First-principles data

At the r²SCAN+rVV10, for the best-conducting or the mean polarisation level, Ba$_2$PbSb$_2$ (No. 71) (remark: above a zero of ε1 at 0.70 eV that is too damped to count) shows a lowest plasmon energy (best-conducting or mean polarization) of 10.28 eV. At the r²SCAN+rVV10 level, KAgSe (P4/nmm) shows a lowest optic-mode frequency ω$_{opt}$,min of 45 cm-1, a maximum phonon frequency ω$_{max}$ at Γ (with NAC) of 172 cm-1 and a total bandwidth of hyperbolic dispersion of 37 cm-1. At the r²SCAN+rVV10 level, CsSnTaS$_5$ (No. 1) shows a theoretical density of 4.46 g/cm3, an energy relative to competing phases of 41 meV per atom and a cohesion energy of 4.51 eV atom⁻¹. At the an independent-particle absorption spectrum (r²SCAN, shifted to HSE06's gap) level, Nb$_2$Ni$_3$S$_8$ (No. 55) shows a high-frequency dielectric constant ε$_∞$ in the independent-particle approximation of 13.66, a static birefringence Δn (IPA) of 0.221, a static refractive index in the independent-particle approximation of 3.70, a polarization anisotropy of the absorption onset of 0.14 eV and a theoretical absorption onset relative to the band gap of 0.24 eV. At the PBEsol level, LiGa2Al2 (I4/mmm) (wavelength: 250, thickness: 10) shows a CIE 1976 colour parameter b* of -3, a C* (CIE L*C*h) of 5, a total solar absorptance of a smooth, flat surface of 39 %, a light transmittance τ$_v$ of a layer of thickness 10 nm under daylight illumination of 6 %, a bandwidth of hyperbolic dispersion of 0.46 eV and a reflectivity difference ΔR between polarisations at λ = 250 nm of 7 points. According to r²SCAN+rVV10 with independent particles and HSE06's gap, where absorption reaches 1 per μm, Li3Au2I5 (C2221) (gap: HSE06, wavelength: 589, thickness: 500) (remark: by direct transitions alone, 0.40 eV above the indirect gap) has a photon energy at which the absorption coefficient reaches 1 μm⁻¹ of 3.66 eV. According to HSE06+D3, Cd$_7$In$_2$Te$_{10}$ (No. 5) has a theoretical minimum direct band gap of 1.65 eV and a theoretical density of 5.98 g/cm3. At the r2SCAN level, Li3Ca3As2N (P31m) shows a theoretical density of 3.00 g/cm3 and a cohesion energy of 3.36 eV atom⁻¹.